{"compound": "H-terminated Si(100)-(2×1), one H per dimer atom", "system": "etch step (*Si)SiH3 + *Si-H → *Si-*Si + SiH4(g), where the two that stay were already bonded before the step (SiH4 leaving, with a neighbour's H; once the site has reacted with 2 H2), 1.18 nm² surface cell", "method": "rev-vdW-DF2//r2SCAN+rVV10", "remark": "r2SCAN+rVV10 missed its lab check on desorption; a better way to the gas may need less", "product desorption energy [eV]": 0.06}
{"compound": "wurtzite AlN doped with 16.7% B on the cation sites", "system": "(0001)-oriented film at 0% biaxial strain, single Al₄₀B₈N₄₈ special quasirandom structure", "method": "GGA-PBEsol", "remark": "the same calculation in r2SCAN+rVV10 missed its lab check", "ordinary component of the high-frequency dielectric tensor, E ⊥ c": 4.69, "ε∞ (E ∥ c)": 4.90}
{"compound": "ditantalum silicide (Ta₂Si)", "space_group": "I4/mcm, tetragonal", "system": "Si randomly substituted for Ta, concentration 9% on the tantalum sublattice, 6.2 per 100 sites overall", "method": "GGA-PBEsol", "density of states at the Fermi level [states/(eV atom)]": 0.55}
{"compound": "InGaZnO4", "space_group": "P2/m", "system": "Zn on Ga's site next to interstitial H, with its cations ordered, in its lowest form at each charge", "method": "HSE", "remark": "not checked against measurements", "algebraically smallest eigenvalue of P_ij, the elastic dipole tensor, in the 0 charge state (positive if the crystal expands) [eV]": 5.5, "intermediate eigenvalue of the elastic dipole tensor in charge state 0 (positive for lattice expansion) [eV]": 6.0, "largest principal value of the elastic dipole tensor in charge state 0 (positive for lattice expansion) [eV]": 9.2}
{"compound": "titanium disilicide (TiSi₂)", "space_group": "Cmcm, orthorhombic", "system": "freestanding 0.53 nm (001) film, number of atomic layers N = 3", "method": "RPBE on rescaled r2SCAN geometries", "density of states at the Fermi level [states/(eV atom)]": 0.475}
{"compound": "bare W(110) surface", "system": "dichlorobis(cyclopentadienyl)hafnium adsorbed on a full inhibitor layer of (dimethylamino)trimethylsilane (bound by SiMe3(NMe2) → SiC5H14N* + ½ H2; 2.0 per nm²), supercell area 1.48 nm², p_gas = 10 Pa", "method": "transition-state theory on optB88-vdW//r2SCAN+rVV10", "remark": "not checked against measurements; with estimated vibrations", "log10 θ_eq of the intact molecule at 250 °C, neglecting reactions": -7.4}
{"compound": "surface reaction SiF₂CH₃(a) → CH₃(a) + SiF₂(a) over Si-terminated IrSi(011) (axes b < a < c)", "method": "harmonic transition-state theory on rev-vdW-DF2", "remark": "this method missed its lab check on barriers", "log₁₀ of the forward rate constant k_f (s⁻¹) at 200 °C": 6.1, "log₁₀ of the forward rate constant k_f (s⁻¹) at 300 °C": 7.3, "log₁₀ of the forward rate constant k_f (s⁻¹) at 400 °C": 8.1, "common logarithm of the rate constant of the back reaction in s⁻¹ per site, at 300 °C and unit coverages": 2.1}
{"compound": "TaN(100) (cubic, clean, distorted)", "system": "surface Ta atom (bonded to H and 5 N; 0.5 Å below the adsorbate-free surface's top heavy atom) beside reacted HF (split into F (on Ta) and H (on Ta)), at a coverage of 0.65/nm²", "method": "RPBE ΔSCF on r2SCAN+rVV10 geometries", "remark": "its lab check passed, but had no case like this; the thin slab distorts; the surface is metastable, as it has a lower form; the slab is probably too thin, so it may be 0.4 eV off; other products may be lower", "Ta 4f7/2 binding energy shift relative to the substrate peak [eV]": -0.32}
{"compound": "structural model 2 of SiO₂ on (001)-oriented Si", "system": "regular Si-Si bond with added NH (charge 0; 1.4 Å into the Si from the interface; nearest its centre are N at 0.1 Å, H at 1.1 Å and Si at 1.7 Å) in a stack", "method": "PBEsol on HSE06 geometries", "remark": "atoms' shifts narrowly missed their lab check; one small model of the interface", "initial-state Si 2p BE with the defect minus that without it, for one atom 5.1 Å from the defect center [eV]": -0.01, "initial-state Si 2p BE with the defect minus that without it, for one atom 5.4 Å from the defect center [eV]": -0.01}
{"compound": "gaseous NbCl5(AsH3)", "system": "name: (arsine)pentachloroniobium", "method": "ωB97X-D3(BJ)", "shortest central atom–ligand distance d(Nb–Cl) [angstrom]": 2.257, "maximum centre-to-ligand Nb–Cl distance [angstrom]": 2.326, "r(Nb-As) [angstrom]": 2.731, "minimum As-Nb-Cl angle [°]": 78, "maximum bond angle θ(As-Nb-Cl) [°]": 177, "minimum bond angle θ(Cl–Nb–Cl) [°]": 88}
{"compound": "Ru(CH₃)* + H* → Ru* + CH₄* on Ru(0001)", "method": "harmonic transition-state theory on optB88-vdW//rev-vdW-DF2", "remark": "the same calculation in rev-vdW-DF2 missed its lab check on barriers; only an estimate, as no saddle converged", "log10 of the site-normalized forward rate constant in s⁻¹ at unit coverages, 200 °C": 3.7, "log10 of the site-normalized forward rate constant in s⁻¹ at unit coverages, 300 °C": 5.3, "log10 of the site-normalized forward rate constant in s⁻¹ at unit coverages, 400 °C": 6.5, "common logarithm of the rate constant of the back reaction in s⁻¹ per site, at 300 °C and unit coverages": 7.3}
{"compound": "4H-carborundum", "space_group": "P6₃mc, hexagonal", "system": "point defect Br_C, at the 2b Wyckoff position with 4 Si nearest neighbours, average distance 1.88 Å", "method": "r²SCAN", "number of unpaired electrons in the +3 charge state": 0.0, "number of unpaired electrons in the +2 charge state": 1}
{"compound": "the gas-phase dissociation IrCp(chd) → IrCp + chd", "system": "chd: 1,3-cyclohexadiene", "method": "PBE0-D3(BJ)//ωB97X-D3(BJ)", "remark": "not checked against measurements", "bond dissociation energy at 0 K [eV]": 4.91}
{"compound": "interstitial H in amorphous In-Zn oxide (In:Zn = 1:1)", "system": "162-atom sample no. 2, Fermi level at the conduction band minimum, against ½H2", "method": "HSE", "remark": "a learned potential made the glass; not checked against measurements", "formation energy E^f[X^q] of the lowest-energy site, q = +1 [eV]": -1.36, "formation energy at the energetically preferred site for net charge -1, taking only the hydride form for the -1 state [eV]": 0.89}
{"compound": "amorphous WO₃ with 4.1 OH/nm² (model of the native oxide on W)", "system": "reaction O-H* + RuCpEt(CO)2 → O-Ru(C5H5)(CO)2* + C2H6 (RuCpEt(CO)2 = dicarbonyl(cyclopentadienyl)(ethyl)ruthenium), 1.46 nm² supercell", "method": "optB88-vdW//r2SCAN+rVV10", "remark": "not checked against measurements; one patch of a glass that a learned potential made", "final-state energy with products adsorbed, relative to reactants at infinite separation [eV]": -2.03, "reaction energy to the fully separated products, referenced to the separated reactants [eV]": -1.64, "desorption energy of the gaseous by-product [eV]": 0.39}
{"compound": "Me2O adsorbed on α-cristobalite SiO2(101) with 4.9 single silanols per nm²", "system": "adsorbed without dissociation, 0.61/nm²", "method": "r2SCAN+rVV10", "remark": "this method missed its lab check", "binding energy to the surface (negative if bound) [eV]": -0.68}
{"compound": "pristine Mo(110)", "system": "Si atom (bonded to H and 3 Cl) of intact adsorbed SiHCl3, at a coverage of 0.89/nm²", "method": "r2SCAN ΔSCF on r2SCAN+rVV10 geometries", "remark": "not checked against measurements; at best metastable, as a reacted form is lower", "Si 2p3/2 binding energy plus the adsorbate-free surface's work function, minus the 2p3/2 binding energy of Si bonded to H and 3 Cl in gas-phase SiHCl₃ [eV]": -1.83, "initial-state part of the Si 2p3/2 shift (relative to Si bonded to H and 3 Cl in gaseous SiHCl3, after adding the adsorbate-free surface's work function) [eV]": 1.39, "final-state (screening) part of the Si 2p3/2 shift (relative to Si bonded to H and 3 Cl in gaseous SiHCl3, after adding the adsorbate-free surface's work function) [eV]": -3.22}
{"compound": "rhombohedral yttrium oxide fluoride", "system": "point defect Taᵢ", "method": "r²SCAN", "remark": "the spin is unsure; a lower state may be missing", "number of unpaired electrons in the +5 charge state": 0.0, "number of unpaired electrons in the +3 charge state": 2, "number of unpaired electrons in the +2 charge state": 1, "number of unpaired electrons in the +1 charge state": 0.0, "μ_Ta in the PAW sphere at defect charge state q = +3 [μB]": 1.17, "μ_Ta in the PAW sphere at defect charge state q = +2 [μB]": 0.58}
{"compound": "Hf(OiPr)4 adsorbed on TiN(111), with a full layer of NH in the places of the next N", "system": "adsorbed without dissociation, 0.68/nm²", "method": "vdW-DF2", "remark": "not checked against measurements; an idealized termination; counts from the monomer, though the vapour can be largely dimers", "binding energy to the surface (negative if bound) [eV]": -0.68}
{"compound": "the gas-phase reaction RhCl(PF3)2 → RhCl(PF3) + PF3", "method": "rev-vdW-DF2//PBE0-D3(BJ)", "remark": "not checked against measurements; spin-orbit coupling is treated only roughly; a ground state's spin is unsure", "molar reaction enthalpy at 298 K [kJ mol⁻¹]": 237.8}
{"compound": "gas-phase ion-pair formation e⁻ + SiCl3(OPh) → SiCl2(OPh)⁺ + Cl⁻ + e⁻", "method": "r2SCAN-D4//ωB97X-D3(BJ)", "remark": "not checked against measurements", "thermochemical threshold at 0 K [eV]": 8.45}
{"compound": "lanthanum-doped Al₀.₆₇Sc₀.₃₃N, hexagonal BN-like polymorph with planarity enforced, 12.5% cation-site doping", "system": "stress-free, Al₂₆Sc₁₆La₆N₄₈ SQS supercell, one configuration", "method": "DFT-LDA", "remark": "the same calculation in HSE06 missed its lab check", "computed energy band gap (counting any defect levels) [eV]": 1.21}
{"compound": "cubic scandium sesquioxide", "space_group": "Ia3̄, cubic", "system": "point defect Hᵢ, lowest-energy structure taken separately for each charge", "method": "HSE", "remark": "not checked against measurements", "min eig(P_ij), elastic dipole tensor, q = +1, E_F − E_VBM = 0 (positive for expansion) [eV]": 1.0, "intermediate principal double-force moment of the defect (elastic dipole, positive = expansive), charge +1, Fermi level at the top of the valence band [eV]": 2.6, "P_1 in the +1 charge state for E_F = E_v (elastic dipole principal values ordered P_1 ≥ P_2 ≥ P_3, positive for dilatation of the crystal) [eV]": 5.0}
{"compound": "elemental tantalum (Ta)", "space_group": "Im3̄m, cubic", "system": "free-standing wire, 0.44 nm across and running along [110],, 4-atom repeat unit", "method": "PBEsol on rescaled r2SCAN geometries", "remark": "run without spin, though it may be magnetic", "density of states at the Fermi level [states/(eV atom)]": 1.19}
{"compound": "CCHC(O)CHCC* dissociation into CCHC(O)CHC* and C* on Rh(211)", "method": "r2SCAN+rVV10//rev-vdW-DF2", "remark": "not checked against measurements; the slab's lower magnetic state isn't used", "ΔE_r (each adsorbed species calculated separately) [eV]": -0.64}
{"compound": "gas-phase protolysis Cu(Me-amd) + N2H4 → Cu(NH2NH) + HMe-amd", "system": "HMe-amd: N,N'-dimethylacetamidine, Me-amd: N,N'-dimethylacetamidinate", "method": "CCSD(T)//ωB97X-D3(BJ)", "remark": "the same calculation in ωB97M-V missed its lab check on transition metals' reaction enthalpies", "ΔH of reaction at 298 K [kJ mol⁻¹]": 79.4}
{"compound": "a shorted capacitor of wurtzite GaN (0001) between Ta-ended TaN(111) electrodes", "system": "8 cation planes thick, rock-salt TaN strained to fit the film, single domain", "method": "PBEsol with a finer k-mesh on r2SCAN+rVV10 geometries", "remark": "the same calculation in r2SCAN+rVV10 missed its lab check; an interface reacted; a band edge is near the Fermi level in r2SCAN+rVV10, so carriers may spill into the film; includes any change in the interface's bonding", "Δφ_Bn on switching P from pointing toward the electrode to pointing away from it [eV]": 0.45}
{"compound": "bilayer of H-WSTe (S-W-Te from the bottom) on WSe2 sliding from AbA BaB to AbA CbC stacking", "system": "stacking notation starts at the bottom, capitals mark anions, common in-plane lattice imposed on the layers", "method": "optB86b-vdW", "remark": "not checked against measurements; sensitive to the choice of valence shells", "E_b per unit area between layers stacked AbA BaB [meV/Å²]": 24.94, "barrier to in-plane interlayer translation out of AbA BaB stacking [meV per unit cell]": 20.67, "energy barrier per unit area for sliding out of AbA BaB stacking [meV/Å²]": 2.166, "interlayer sliding barrier starting from AbA CbC stacking [meV per unit cell]": 8.36, "maximum interlayer shear stress for sliding out of AbA BaB stacking [MPa]": 488}
{"compound": "aqueous ([SbF₂(OH)₄]⁻ + 2 H⁺)/([SbF₂(OH)₂]⁻ + 2 H₂O) half-cell (n = 2)", "method": "ωB97M-V/C-PCM//B3LYP-D4 with no outer waters", "remark": "the same calculation in ωB97M-V/SMD missed its lab check", "E° vs SHE [V]": 0.50}
{"compound": "ordered Hf₀.₅Zr₀.₅O₂", "space_group": "Pc, monoclinic", "system": "point defect La_Zr, polar orthorhombic phase, Hf and Zr in alternate (001) planes, charge +1, spin 1, about C1 symmetry, nucleus: Zr with 7 O at 2.02 to 2.28 Å, 6.76 Å from the atom with the most spin", "method": "PBEsol on HSE06 geometries", "remark": "a lower, rearranged state exists; the defect's images may have set the spin's place", "quadrupole interaction constant eQV_zz/h for zirconium-91 [MHz]": 35.9, "net spin within the atom's Voronoi cell [electrons]": -0.009}
{"compound": "an extra In atom in amorphous SiOCN with 11% H", "system": "charge +1, mean over cells", "method": "r2SCAN+rVV10 on r2SCAN geometries", "remark": "not checked against measurements; the glass is a bond-switching model", "E_m for migration 10 Å away from the lowest-energy site [eV]": 1.27}
{"compound": "Heusler Ni₂ZrGa", "system": "cell and coordinates from the r²SCAN meta-GGA", "method": "r2SCAN + Boltzmann transport with a constant mean free path", "remark": "not checked against measurements; the lattice has imaginary phonons at 295 K in one or more functionals", "transverse orbital magnetoresistance ratio averaged over three axes for field times mean free path of 100 T nm [%]": 1.4, "transverse orbital magnetoresistance ratio averaged over three axes for field times mean free path of 1000 T nm [%]": 41, "orbital magnetoresistance with field parallel to current (average of three axes, B times mean free path = 100 T nm) [%]": 1.1, "orbital magnetoresistance with field parallel to current (average of three axes, B times mean free path = 1000 T nm) [%]": 17}